DFT results

When manganese(II) metasilicate (R-3) is calculated with r2SCAN meta-GGA (remark: doubtful), the CBM effective mass is 5.15 m_e.
We ran r2SCAN+D3(BJ) on ordered Sb2S0.5Se1.5Te (R3m) and found that its CBM effective mass is 0.16 m_e.
When Mg4VO5 (I4/m) is calculated with r2SCAN meta-GGA (remark: not the ground state), the CBM effective mass is 0.37 m_e.
When Sr2LaRuO6 (R-3) is calculated with DFT (PBEsol) (remark: not the ground state; doubtful: the gap is so narrow that the bands may be inverted), the CBM effective mass is 0.76 m_e.